LAK gives hexagonal titanium silicide (Ti5Si) in P-62m (5 GPa) (remark: doubtful: it includes the strain energy of another functional's geometry) a ΔH relative to R32 of 53.03 meV/atom.